[r²SCAN+rVV10] ordered MgTe0.75Se0.25 [R3m, rhombohedral]: V/N = 31.4 A^3/atom